Calculated properties

[r²SCAN+rVV10 shifted to the HSE06 gap] Li2Tl2Se3S in C2: refractive index at 589 nm (at 6° from a) = 3.04, refractive index at 589 nm (along b) = 3.09, refractive index at 589 nm (nearly perpendicular to the ab plane) = 3.13
[r²SCAN shifted to the HSE06 gap] rhombohedral BaSr2TeO6 in R-3, no. 148: refractive index at 589 nm (across c) = 1.85, refractive index at 589 nm (along c) = 1.83
[r²SCAN shifted to the HSE06 gap] hexagonal Ga2(HPO3)3 in P6_3/m, no. 176: refractive index at 589 nm (across c) = 1.62, refractive index at 589 nm (along c) = 1.64
[r²SCAN shifted to the HSE06 gap] monoclinic K4OsO5 in C2, no. 5: refractive index at 589 nm (along b) = 1.80, refractive index at 589 nm (at 65° from a) = 1.86, refractive index at 589 nm (at 24° from c) = 2.02
[r²SCAN shifted to the HSE06 gap] turquoise (CuAl6(PO4)4(OH)8·4H2O): refractive index at 589 nm (at 32° from a) = 1.57, refractive index at 589 nm (at 59° from a) = 1.58, refractive index at 589 nm (at 50° from b) = 1.62
[r²SCAN shifted to the HSE06 gap] La2Ti2O7 in C2/m: refractive index at 589 nm (at 31° from c) = 1.92, refractive index at 589 nm (along b) = 1.96, refractive index at 589 nm (at 43° from a) = 1.97
[r²SCAN+rVV10 shifted to the HSE06 gap] triclinic C7H5O2Cl in P-1, no. 2: refractive index at 589 nm (at 30° from a) = 1.52, refractive index at 589 nm (at 45° from c) = 1.90, refractive index at 589 nm (another way at 45° from c) = 2.15
[r²SCAN+rVV10 shifted to the HSE06 gap] TlSnBr2F in P21/m: refractive index at 589 nm (at 29° from c) = 2.16, refractive index at 589 nm (at 11° from a) = 2.43, refractive index at 589 nm (along b) = 2.55
[r²SCAN+rVV10 shifted to the HSE06 gap] triclinic C18H10Cl2N4O4 in P-1, no. 2: refractive index at 589 nm (at 40° from a) = 1.67, refractive index at 589 nm (at 47° from c) = 1.87, refractive index at 589 nm (at 26° from b) = 2.01
[r²SCAN shifted to the HSE06 gap] Ca3Mn2N4 in Pnna: refractive index at 589 nm (along a) = 2.76, refractive index at 589 nm (along b) = 2.73, refractive index at 589 nm (along c) = 2.66
[r²SCAN+rVV10 shifted to the HSE06 gap] Gd(SH)2Br in P21/m: refractive index at 589 nm (at 36° from a) = 2.14, refractive index at 589 nm (at 23° from c) = 2.20, refractive index at 589 nm (along b) = 2.21
[r²SCAN+rVV10 shifted to the HSE06 gap] triclinic C5H9NO6P2S in P-1, no. 2: refractive index at 589 nm (at 43° from a) = 1.62, refractive index at 589 nm (nearly perpendicular to the ac plane) = 1.80, refractive index at 589 nm (at 26° from c) = 1.82
[r²SCAN shifted to the HSE06 gap+SOC] orthorhombic Na3TlAt4 in Cmmm, no. 65: refractive index at 589 nm (along a) = 2.47, refractive index at 589 nm (along b) = 2.43, refractive index at 589 nm (along c) = 2.44
[r²SCAN shifted to the HSE06 gap] monoclinic K2WO4 in C2/m, no. 12: refractive index at 589 nm (nearly perpendicular to the ab plane) = 1.72, refractive index at 589 nm (along b) = 1.73, refractive index at 589 nm (at 10° from a) = 1.74
[r²SCAN shifted to the HSE06 gap] tetragonal CaLaAlO4 in I4mm, no. 107: refractive index at 589 nm (across c) = 1.95, refractive index at 589 nm (along c) = 1.98
[r²SCAN shifted to the HSE06 gap] Rb2NaPbF6 in I4/m: refractive index at 589 nm (across c) = 1.45, refractive index at 589 nm (along c) = 1.31